ordered Ga$_{0.875}$Al$_{0.125}$As [F$\bar{4}$3m], substitutional Br on the As site, ordered alloy, 16e site, 4 Ga neighbours at a mean 2.46 Å; DD-RSH-CAM (remark: spin-orbit coupling matters here, and is left out; a less sure level; may be too deep); transition level above valence band (+2/+1) 1.36 eV; transition level below conduction band (+2/+1) 0.35 eV
excess Sc atom in a SiC:H dielectric with 42% H, ensemble mean over amorphous models, lowest-energy site in each; r2SCAN meta-GGA (remark: not checked against measurements; the glass is a bond-switching model; charge or spin leaves the guest in some cells; a charge between them is left out, as it didn't stay on the guest; inside a band); transition level above valence band (+3/+1) -0.38 eV
β-Ga2O3 [C2/m], S on O's site next to a vacancy of Ga, on the Ga site with 4 O neighbours at a mean 1.84 Å and the O site with 3 Ga neighbours at a mean 1.87 Å, net spin 1 μB at charge 0 and 0 μB at charge -1; HSE06 hybrid DFT (remark: the same atoms are lower as another defect); transition level above valence band (0/-1) 2.94 eV; transition level below conduction band (0/-1) 1.27 eV
Ge, complex formed by substitutional Al and substitutional In, M$_{tot}$ = 1 μ_B at q = -1, M$_{tot}$ = 0 μ_B at q = -2; HISS (remark: the pair isn't bound at some charges; this method missed its lab check); transition level above valence band (-1/-2) 0.60 eV; transition level below conduction band (-1/-2) 0.47 eV
cubic Sc$_2$O$_3$ [Ia$\bar{3}$], Ti interstitial defect; HSE06 hybrid DFT (remark: a lower state may be missing; less sure for a partly filled d or f shell; the host's gap may be too narrow; this method missed its lab check); transition level above valence band (+4/+3) 2.48 eV; transition level below conduction band (+4/+3) 3.24 eV; transition level above valence band (+3/+2) 3.13 eV; transition level below conduction band (+3/+2) 2.58 eV; transition level above valence band (+2/+1) 4.31 eV; transition level below conduction band (+2/+1) 1.40 eV
ordered AlSb$_{0.75}$As$_{0.25}$ [P$\bar{4}$3m], O interstitial defect, ordered alloy; HSE06 hybrid DFT (remark: a lower state may be missing; spin-orbit coupling matters here, and is left out; a charge may not be stable; this method missed its lab check); transition level above valence band (+1/0) 0.07 eV; transition level below conduction band (+1/0) 1.35 eV
ordered Hf$_{0.5}$Zr$_{0.5}$O$_2$ [Cmmm], Ag interstitial defect; G₀W₀@r²SCAN + r²SCAN relaxation energies (remark: a lower state may be missing; less sure for a partly filled d or f shell; the carriers may be the host's own; the host's gap may be too narrow; not converged with the cell's size; not checked against measurements); transition level above valence band (+3/+2) 1.01 eV; transition level above valence band (+2/+1) 1.48 eV; transition level above valence band (+1/-1) 4.76 eV
InAl3As4 [P-43m], vanadium (V, which isn't a vacancy) on In's site, an ordered alloy; r²SCAN with HSE06 band edges (remark: not converged with the cell's size; less sure for a partly filled d or f shell; a charge may not be stable; this method missed its lab check); transition level above valence band (+1/0) 0.02 eV; transition level below conduction band (+1/0) 2.13 eV
anatase TiO2 [I41/amd], Sc on Ti's site, net spin 1 μB at charge 0 and 0 μB at charge -1; HSE06 hybrid DFT (remark: the same atoms are lower as another defect; the host itself traps this carrier about as well); transition level above valence band (0/-1) 0.79 eV; transition level below conduction band (0/-1) 2.89 eV
ordered Mg$_{0.75}$Cd$_{0.25}$Te [P$\bar{4}$3m], substitutional Ru on the Cd site, ordered alloy; HSE06 hybrid DFT (remark: spin-orbit coupling matters here, and is left out; less sure for a partly filled d or f shell; a charge may not be stable; the host's gap may be too narrow); transition level above valence band (+2/+1) 0.25 eV; transition level below conduction band (+2/+1) 2.51 eV
paratellurite (TeO$_2$), substitutional P on the O site; DD-RSH-CAM (remark: an unsure finite-size correction; the host's gap may be too wide; this method missed its lab check); transition level above valence band (+5/+3) 2.25 eV; transition level below conduction band (+5/+3) 2.72 eV
gallium arsenide (GaAs), complex formed by substitutional Cu on the Ga site and substitutional Si on the As site, most favourable atomic arrangement for each defect charge; HSE06 hybrid DFT (remark: the pair may not be bound); transition level above valence band (-1/-2) 0.74 eV; pressure coefficient of the transition level's height above the valence band (-1/-2) 13 meV/GPa; pressure coefficient of the transition level's depth below the conduction band (-1/-2) 104 meV/GPa
rutile SnO$_2$, substitutional Os on the Sn site, most favourable atomic arrangement for each defect charge; HSE06 hybrid DFT (remark: not checked against measurements); transition level above valence band (+1/0) 2.17 eV; pressure coefficient of the transition level's height above the valence band (+1/0) 6 meV/GPa; pressure coefficient of the transition level's depth below the conduction band (+1/0) 49 meV/GPa
one Y interstitial in FSG (SiOF) with 7% F, ensemble mean over amorphous models, lowest-energy site in each; HSE06 on r²SCAN geometries (remark: not checked against measurements; the glass is a bond-switching model); transition level above valence band (+3/+1) 3.00 eV
monoclinic ZrO$_2$, complex formed by substitutional Ti on the Zr site and a vacancy on the O sublattice, most favourable atomic arrangement for each defect charge; HSE06 hybrid DFT (remark: not checked against measurements); transition level above valence band (+2/+1) 3.21 eV; pressure coefficient of the transition level's height above the valence band (+2/+1) 7 meV/GPa; pressure coefficient of the transition level's depth below the conduction band (+2/+1) -11 meV/GPa
zinc oxide (ZnO), substitutional Ir on the Zn site, M$_{tot}$ = 2 μ_B at q = +1, M$_{tot}$ = 3 μ_B at q = 0; HSE06 hybrid DFT; transition level above valence band (+1/0) 2.33 eV; transition level below conduction band (+1/0) 0.22 eV